dissociation of Al(CH₃CH(CH₂)CH₃)3Cl* into Al(CH₃CH(CH₂)CH₃)3* and Cl* on Al/Rh-terminated RhAl(110) by rev-vdW-DF2 (remark: this method puts whole depositions too far uphill) -> reaction energy (each species adsorbed separately) -0.38 eV
amorphous In-Ga oxide (In:Ga = 2:1), H atom (neighbours In at 1.85 Å (which has 5 O); nearest O at 2.54 and 2.59 Å) at interstitial H (charge -1; as H on metal; nearest metals In at 1.9 Å, Ga at 2.4 Å, In at 2.6 Å, Ga at 2.9 Å and In at 3.0 Å) by HSE06 on r2SCAN geometries (remark: such values missed their lab check, which had only other elements; a learned potential made the glass; usually not the lowest form at this charge) -> quadrupole coupling C_Q of ²H 0.045 MHz, field-gradient asymmetry η 0.15
aqueous ligand substitution [B(OH)₃] + C₂H₂O₄ → [B(C₂O₄)(OH)(H₂O)] + H₂O, ligand, in any protonation state: oxalate by DLPNO-CCSD(T)/CBS//B3LYP-D4 plus ωB97M-V/SMD solvation with no outer waters (remark: not checked against measurements, and ωB97M-V/SMD's mean absolute error on binding constants is 8.1 log units) -> log10 of the equilibrium constant at 25 °C -4.4
EI fragmentation Mn(CO)₅ + e⁻ → [CO]⁺ + Mn(CO)₄ + 2e⁻ (gas phase) by r2SCAN-D4//ωB97X-D3(BJ) (remark: not checked against measurements; the double hybrid and the other functionals disagree; a ground state's spin is unsure) -> thermochemical threshold energy at 0 K 15.88 eV
Cu in place of one Pt atom 4.0 Å below the Si-terminated PtSi(011) surface, axes b < a < c by BEEF-vdW on rescaled rev-vdW-DF2 geometries (remark: the same calculation in rev-vdW-DF2 missed its lab check on pure metals) -> substitution energy (Cu taken from solid Cu, Pt returned to solid Pt) 1.40 eV
4H-SiC, K_C, at the 2b position with 4 silicon neighbors averaging 1.88 Å away, atoms exchanged with the elements in their pure form by r2SCAN with HSE06 band edges (remark: a lower state may be missing; not converged with the cell's size; not checked against measurements) -> formation energy with Fermi level in mid gap 11.62 eV, most stable charge with Fermi level in mid gap 1 e
GaMe3 adsorbed on bare α-Al2O3(0001), molecular adsorption, coverage 0.73 nm⁻² by r2SCAN+rVV10 (remark: not checked against measurements; at best metastable, as a reacted form is lower in r2SCAN+rVV10) -> adsorption energy (negative if bound) -1.80 eV
m-HfO₂, S_O, threefold O site, neutral, S relaxed off the site by DFT-r2SCAN -> on-site force constant of S (softest direction) 6.8 eV/Å², on-site force constant of S (intermediate direction) 12.9 eV/Å², on-site force constant of S (stiffest direction) 32.1 eV/Å²
gas-phase reaction CH2NH → CH2N + H by a collision-limit estimate on PBE0-D3(BJ) with Lindemann falloff (remark: not checked against measurements) -> log10 of an upper bound on the rate constant in s⁻¹ (300 °C, in 100 Pa of N2) -19.4
oxygen vacancy (V_O) close to the interface between amorphous Al₂O₃ and amorphous InGaZn₄O₇, 6.7 Å from interface 2 in a-InGaZn₄O₇, coordinated by 1 Ga, 1 In and 1 Zn by HISS (remark: one site in one model; the glass itself may hold the carrier; not converged with the cell's size; a lower structure may be missing; the same calculation in HSE06 missed its lab check) -> transition level above valence band of amorphous InGaZn4O7 (+2/0) 2.43 eV
TiSi₂ (space group Fddd), freestanding 0.57-nm-diameter nanowire oriented along the [010] direction, a < b < c setting, 15 atoms per wire unit cell, composition Ti₅Si₁₀ by DFT-r2SCAN (remark: partly reconstructed from the ideal cut) -> mean change in bond length on relaxing from the ideal cut 3.7 %, largest distance between nuclei across the wire 4.9 Å
Al at the coherent Cu(111)/bilayer h-BN interface, one impurity atom per 0.66 nm², near-coincidence match of 1:1 surface cells, in-plane rotation 0°, misfit accommodated by straining BN 0.7% and 0.7% by r2SCAN+rVV10 (remark: the same calculation in r2SCAN missed its lab check; an idealized interface, with no sites tried inside the BN; may not be fully relaxed) -> Rice-Wang change in the work of separation per solute atom (negative if embrittling) (solute on the Cu fracture surface) -0.13 eV, change in the work of separation per area (solute on the Cu fracture surface) -0.03 J/m²
HN(CH₃)₂ on the Ni/Si-terminated (111) surface of NiSi by optB88-vdW//rev-vdW-DF2 (remark: the same calculation in rev-vdW-DF2 missed its lab check on binding energies) -> harmonic free energy of adsorption at 10 Pa (200 °C) -0.22 eV, harmonic free energy of adsorption at 10 Pa (300 °C) 0.04 eV, harmonic free energy of adsorption at 10 Pa (400 °C) 0.30 eV
the CsCl-type RuAl(110) / 7.9 S atoms per nm² / CsCl-type RuAl(110) junction, listed from the bottom up, close-packed rows parallel by PBEsol + Landauer transport (remark: the same calculation in r2SCAN missed its lab check on sharp joins of pure metals; an idealized interface) -> specific resistance 2.75 fΩ m², mean electron reflection probability 78.9 %, Landauer conductance per area 0.2873 ×10¹⁵ S/m²
PdScGe (space group P-62m), r²SCAN geometry by r2SCAN + spin-orbit coupling + Boltzmann transport with a constant mean free path (remark: the same calculation in r2SCAN missed its lab check) -> ordinary weak-field Hall coefficient at 295 K (negative if electron-like) (field along a) 0.563 ×10⁻¹⁰ m³/C, ordinary weak-field Hall coefficient at 295 K (negative if electron-like) (field along c) 0.366 ×10⁻¹⁰ m³/C, ordinary weak-field Hall coefficient at 295 K (negative if electron-like) (averaged over directions) 0.497 ×10⁻¹⁰ m³/C
amorphous RuO₂ film on Ru(0001) bearing 3.8 OH/nm² (model of the native oxide on Ru), tricarbonyl(trimethylenemethane)ruthenium adsorbed on a full inhibitor layer of (dimethylamino)trimethylsilane (bound by SiMe3(NMe2) + H* → SiC3H9* + C2H7N; 2.5 per nm²), 1.57 nm² surface unit cell by optB88-vdW//r2SCAN+rVV10 (remark: not checked against measurements; its electronic state is in doubt; one patch of a glass that a learned potential made) -> molecular adsorption energy (negative if bound) -0.67 eV